First-principles data

Calculations on the (001) facet of chlorargyrite (AgCl) (10.9-Å-thick slab) with r2SCAN meta-GGA yield an average nearest-neighbour interatomic distance of 2.742 Å, a vertical distance between the film's topmost and bottommost nuclei of 8.494 Å and a closest atom–atom distance of 2.714 Å.
Calculations on the (110) facet of body-centered tetragonal In (9.7-Å-thick slab) with DFT (PBE) yield a work function φ of 3.93 eV. In experiments on In (tetragonal, In type, I4/mmm), the work function is 4.08 eV.
With DFT (PBEsol), we obtain for the (11-20) facet of rhombohedral MoSiC2 (space group R3m) (6.2-Å-thick slab) (remark: doubtful) a density of states within about 0.2 eV of the Fermi energy of 0.328 states/eV per atom.
Calculations on the (311) facet of cubic CaF2 (space group Fm-3m) (9.7-Å-thick slab) with HSE06@PBE yield an ionization potential of 9.17 eV. Experimentally, CaF2 (Fm-3m) has an ionisation energy of 11.96 eV (printed as work function, Fermi energy plus half the gap).
With r2SCAN meta-GGA, we obtain for orthorhombic TaWO4 (space group Cmmm) an average volume per atom of 11.4 Å3/atom.
With DFT-LDA, we obtain for a (10-10) thin film of Fe2Ni (~10 Å thick ({211} of the parent cubic lattice), outermost Fe replaced by Ru) a work function φ of 5.02 eV.
Calculations on the (001) facet of tetragonal SnF2 (10.3-Å-thick slab) with DFT (PBE) yield an ionization potential of 5.41 eV.
With HSE06@PBE, we obtain for the (11-20) surface of K4ZnP2 (space group R-3m) (11.3 Å film) a calculated smallest direct gap of 1.165 eV.
With DFT-LDA, we obtain for SbVS4 (space group P2/m) (remark: doubtful) a density of states within about 0.2 eV of the Fermi energy of 0.395 states/eV per atom.
With HSE06 hybrid DFT, we obtain for KHF2 (space group I4/mcm) a calculated electronic band gap of 9.81 eV.
With DFT (PBE), we obtain for the (110) facet of zinc-blende CdSe (space group F-43m) (13.1-Å-thick slab) an EA of 4.58 eV. In the lab, CdSe (wurtzite, P63mc) shows an electron affinity of 4.95 eV (300 K).
Calculations on the (110) surface of SrCaTe2 (space group P4/mmm) (16.2 Å film) with MACE-MPA-0 (machine-learned potential) yield a surface formation energy of 0.29 J m⁻².
With DFT (PBEsol), we obtain for a two-dimensional crystal of trigonal CdBrI (space group P3m1) (1-layer) a calculated smallest direct gap of 2.498 eV.
With DFT (PBEsol), we obtain for TiRuO4 (space group Cmmm) a unit-cell edge length a of 6.475 Å, a b-axis lattice constant of 6.580 Å, a c lattice constant of 2.942 Å, a density of 5.641 g/cm3, an average nearest-neighbour interatomic distance of 1.954 Å and a closest atom–atom distance of 1.941 Å.
With revPBE, we obtain for the (001) facet of K2NiF4-type Sr2VO4 (6.4-Å-thick slab) a surface formation energy of 0.63 J m⁻².
Calculations on the point defect As_Se (q = 0) (site 1 of 2) in a sheet of As2Se3 (30-atom host supercell) with PBE+D3(BJ) yield a M_tot per cell of 1 μB and a maximum spin magnetic moment on a single atom of 0.210 μB.
With RPBE, we obtain for the (100) facet of orthorhombic ordered Sn0.5Ge0.5O2 (space group Cmmm) (13.1-Å-thick slab) an ionization potential of 7.81 eV.
With DFT (PBE), we obtain for the (110) facet of Heusler ScCu2In (space group Fm-3m) (4.5-Å-thick slab) an average nearest-neighbour interatomic distance of 2.740 Å, a vertical distance between the film's topmost and bottommost nuclei of 2.632 Å and a closest atom–atom distance of 2.691 Å.
Calculations on a neutral N vacancy (site 1 of 3) in HfTi4N5 (space group R-3m) (40-atom cell, from the pure elements) with PET-OMAD-S (machine-learned potential) yield a defect formation energy of 3.09 eV.
With DFT-LDA, we obtain for the (111) facet of L12 Zr3Al (10.0-Å-thick slab) a density of states within about 0.2 eV of the Fermi energy of 1.521 states/eV per atom.
With DFT (PBEsol), we obtain for the (11-20) surface of Ga5As4Sb (space group R3m) (8.1 Å film) an ionization potential of 4.85 eV.
With revTPSS, we obtain for the (001) facet of monoclinic W2MoSiGe5 (space group C2) (6.7-Å-thick slab) (remark: doubtful: it includes the strain energy of another functional's geometry) a surface formation energy of 1.78 J m⁻².
With HSE06@PBE, we obtain for a two-dimensional crystal of monoclinic Sb4SSeTe4 (space group Pm) (1-layer) (remark: doubtful) an ionization potential of 5.66 eV.
Calculations on the point defect Hf_Ti (site 2 of 2) in monoclinic Ti2IrPtSi4 (space group Pm) (1 of 8 replaced) with DFT (PBEsol) yield a density of states within about 0.4 eV of the Fermi energy of 0.458 states/eV per atom.